With PBEsol, we obtain for Rb4Al5In (space group Imm2) a volume of 32.3 Å³/atom.
Calculations on the neutral Se vacancy (V_Se) in CdHg3Se3Te (space group R3m) (32-atom cell) with HSE06 yield a calculated largest gap near EF of 1.036 eV and a calculated energy separation between the highest filled and lowest empty states of 1.036 eV.
With HSE06, we obtain for Sn substituting for As in Ca5As4P4 (space group C2/m) (1 in 8) a calculated largest gap near EF of 0.350 eV, a calculated energy separation between the highest filled and lowest empty states of 0.350 eV and a highest spin magnetic moment among all atomic sites of 0.296 μB.
Calculations on a (110) film of CuHfTi (about 11 Å thick, with Pd for the outermost Cu) with PBEsol yield a ⟨dNN⟩ of 2.653 Å, a thickness d from the bottommost to the topmost atom of 8.631 Å and a substituent–host nearest-neighbor distance in the film of 2.602 Å.
Calculations on P substituting for O (next to 1 Ga and 2 Ge) in alpha-Ga4GeO8 (space group C2/m) (1 in 24) with PBEsol yield a calculated energy separation between the highest filled and lowest empty states of 0.595 eV.
With PBEsol, we obtain for Li incorporated on the Sc sublattice (Li_Sc) in rock-salt scandium monoselenide (space group Fm-3m) (1 in 16) a substitutional energy of -0.17 eV.
Calculations on Ga incorporated on the Al sublattice (Ga_Al) (next to 3 Al and 5 Au) in Al5Au5Sr2 (space group Pmmm) (1 in 10) with HSE06 yield an average DOS within approximately ±0.4 eV of the Fermi level of 0.316 states/eV per atom.
Calculations on the (10-10) surface of Hf2N (space group P-3m1) (11.1 Å film) with TM (remark: doubtful: it includes the strain energy of another functional's geometry) yield a γ_surf of 2.99 J m⁻².
With HSE06, we obtain for H2O5V2(100) (space group C2/m) (11.9 Å film) a net spin moment of 0.22 μB/atom.
With r2SCAN, we obtain for Pt3Rh(110) (space group P4/mmm) (5.8 Å film) a γ_surf of 2.17 J m⁻².
With r2SCAN, we obtain for BaMoWO6 (space group P312) a crystallographic density Dx of 6.113 g/cm³, a ⟨dNN⟩ of 2.033 Å, a cell parameter a of 5.367 Å, a c of 5.588 Å, an average distance d_avg from W to the 6 nearest atoms of 1.937 Å and an average distance d_avg from Mo to the 6 nearest atoms of 2.017 Å.
With PBEsol+DMFT, we obtain for the (101) surface of La3Cr2N6 (space group I4/mmm) (7.5 Å film) a long-time d-shell moment in the paramagnet (maximum over sites) of 1.446 μB and a largest instantaneous d-shell magnetic moment of 2.261 μB.
With HSE06, we obtain for Fe incorporated on the Ge sublattice (Fe_Ge) in strontium orthogermanate (Sr2GeO4) (space group P21/c) (1 in 4) a calculated energy separation between the highest filled and lowest empty states of 2.116 eV, a net spin magnetic moment per cell of 4 μB and a highest spin magnetic moment among all atomic sites of 3.240 μB.
With r2SCAN, we obtain for La7YO12 (space group Pm) an electron effective mass of 0.86 m_e.
Calculations on W substituting for Ti (14-fold site) in Ti3NbMn4 (space group Pmmm) (1 in 12) with HSE06 yield a substitutional energy of -0.85 eV.
With LDA, we obtain for neutral F in an interstitial position (F_i) in Hf2S10Ti2Zr (space group P-3m1) (45-atom cell, from the pure elements) (remark: doubtful: it includes the strain energy of another functional's geometry) a formation enthalpy of -1.86 eV.
Calculations on a neutral Br self-interstitial (Br_i) in Br6KNaTe (space group P312) (27-atom cell) with HISS (remark: doubtful) yield a calculated largest gap near EF of 2.428 eV.
With HSE06, we obtain for Ni substituting for Cu in chalcopyrite CuInSe2 (space group I-42d) (10% Ni) (remark: doubtful) a net spin magnetic moment per cell of 1 μB.
With r2SCAN, we obtain for Al3Ga4InN8 (space group Cm) a cell parameter a of 11.75 Å, a b lattice parameter of 3.192 Å and a c of 11.09 Å.
Calculations on C4MoSi3(010) (space group Cm) (6.1 Å film) with MS-PBEl (remark: doubtful: it includes the strain energy of another functional's geometry) yield a γ_surf of 2.06 J m⁻².
Calculations on Bi incorporated on the S sublattice (Bi_S) (site 1 of 2) in Pb5S2SeTe2 (space group C2) (1 in 6) with LAK (remark: doubtful: it includes the strain energy of another functional's geometry) yield a substitutional energy of 2.58 eV.
With r²SCAN+D3(BJ)-ATM, we obtain for MoO6Sc2(001) (space group P42/mnm) (4.6 Å film) a γ_surf of 1.82 J m⁻².
Calculations on neutral H in an interstitial position (H_i) in In3N7Sc4 (space group Imm2) (28-atom cell) with HSE06 (remark: doubtful) yield a net spin magnetic moment per cell of 0.000 μB and a highest spin magnetic moment among all atomic sites of 0.000 μB.
Calculations on neutral Mg on the Au site (Mg_Au) in AuBaMgZn (space group R3m) (32-atom cell, from the pure elements) with r2SCAN yield a formation enthalpy of 1.79 eV.
With SevenNet-l3i5 (machine-learned potential), we obtain for La4PSbAs2 (space group Cmmm) an isotropic aggregate VS of 2.338 km/s and an elastic Debye temperature θD of 248.3 K.
With r2SCAN, we obtain for N incorporated on the O sublattice (N_O) in At2Bi3LiO4 (space group C2) (1 in 12) a substitutional energy of 4.19 eV.
With HSE06, we obtain for Sc incorporated on the Hf sublattice (Sc_Hf) in B2BaHfO6 (space group R-3) (1 in 4) a calculated largest gap near EF of 5.994 eV, a calculated energy separation between the highest filled and lowest empty states of 0.164 eV, a net spin magnetic moment per cell of 0.999 μB and a highest spin magnetic moment among all atomic sites of 0.100 μB.
With HSE03, we obtain for Cu2Ga4NiSr(10-10) (space group R-3m) (3.6 Å film) a calculated band gap of 0.00 eV.
With r2SCAN, we obtain for PtSi2(001) (space group Pnnm) (12.5 Å film) a ⟨dNN⟩ of 2.384 Å, an extent of the slab's atomic coordinates along the surface normal of 11.30 Å and a shortest interatomic distance of 2.348 Å.
Calculations on Cl substituting for Te in skippenite (Bi2Se2Te) (space group R-3m) (1 in 7) with r²SCAN+D3(BJ)+SOC (remark: doubtful: it includes the strain energy of another functional's geometry) yield a substitutional energy of -1.30 eV.
With PET-OMAD-S (machine-learned potential), we obtain for Zn incorporated on the Cd sublattice (Zn_Cd) in Ag2CdSe4Sn (space group Pm) (1 in 4) a substitutional energy of -0.29 eV.
Calculations on Ag3Mg2O6Pt (space group C2/m) with mBEEF yield an average DOS within approximately ±0.4 eV of the Fermi level of 0.445 states/eV per atom.